Calculated properties

compound & symmetry & case & method & remark & lowest antisite pair formation energy [eV] \\
\hline
Ti6Ni16Si7 & Fm-3m & - & DFT (r2SCAN) & - & 1.79 \\
tetragonal Cu3 S4 Ta1 & I-42m & - & DFT (r2SCAN) & - & 3.23 \\
α-NaFeO2-type KBiS2 & - & - & r2SCAN+rVV10 & - & 1.15 \\
orthorhombic Ni3 S8 Ta2 & Pbam & - & r2SCAN+rVV10 & - & 2.53 \\
cubic Si1 Zn23 Zr6 & Fm-3m & - & DFT (r2SCAN) & - & 1.69 \\
trigonal Al1 Mo1 Si1 & P3212 & - & DFT (r2SCAN) & - & 0.13 \\
tetragonal Mn2 Si2 Y1 & I4/mmm & - & DFT (r2SCAN) & - & 2.42 \\
tetragonal Ge3 La2 Ni4 Zn1 & P-4m2 & - & DFT (r2SCAN) & - & 0.38 \\
rhombohedral Er1 Ge7 Rh3 & R-3c & - & DFT (r2SCAN) & - & 2.06 \\
cubic Al1 Sb1 & F-43m & elements: metals & DFT-LDA & - & 2.39 \\
monoclinic As1 In1 S1 & P21/m & - & r2SCAN+rVV10 & - & 1.86 \\
InAsO3 & Pnma & elements: metals & DFT (r2SCAN) & - & 1.59 \\
monoclinic Ir1 Sb2 & P21/c & - & DFT (r2SCAN) & - & 4.97 \\
Nb3GaN & Cmcm & - & DFT (r2SCAN) & - & 4.34 \\
hexagonal Al3 Sc1 & P63/mmc & elements: metals & DFT (r2SCAN) & - & 2.28 \\
orthorhombic Ge1 Ir2 Y2 & Immm & - & DFT (r2SCAN) & - & 0.73 \\
orthorhombic Ca1 In2 Pd1 & Cmcm & - & DFT (r2SCAN) & - & 1.17 \\
Mn3Pd5Sn2 & R-3m & - & DFT (r2SCAN) & - & -0.15 \\
rhombohedral Ge3 Te4 & R-3m & elements: metals & DFT (r2SCAN) & - & 0.72 \\
GdAg3Se3 & R-3 & - & DFT (r2SCAN) & - & 1.50 \\
hexagonal N1 Pb1 Sc2 & P63/mmc & - & DFT (r2SCAN) & - & 5.09 \\
cubic Cd1 Ni1 Sc4 & F-43m & - & DFT (r2SCAN) & - & 0.87 \\
ZrNiSn half-Heusler & - & - & DFT (r2SCAN) & another defect is cheaper & 5.26 \\
cubic Fe1 Rh7 & Fm-3m & - & DFT (r2SCAN) & - & 0.44 \\
orthorhombic Ga1 Sc2 Te1 & Cmcm & - & DFT (r2SCAN) & - & 1.26 \\
rhombohedral Co3 Mg2 Si1 & R-3m & elements: metals & DFT (PBEsol) & - & 0.75 \\
tetragonal Cu4 Hf1 Te4 & I-42m & elements: metals & DFT (r2SCAN) & another defect is cheaper & 2.37 \\
tetragonal Cu1 Ga1 Hg2 Se4 & I-42m & - & r2SCAN+rVV10 & - & 0.05 \\
orthorhombic Lu1 Os1 Tm1 & Pnma & - & DFT (r2SCAN) & - & 0.07 \\
chalcopyrite MgSiAs2 & - & - & DFT (r2SCAN) & - & 1.73 \\
trigonal Ge1 In1 Se3 & P-31m & - & r2SCAN+rVV10 & - & 1.88 \\
rhombohedral Mg1 O1 Sc2 & R-3m & - & DFT (r2SCAN) & - & 1.32 \\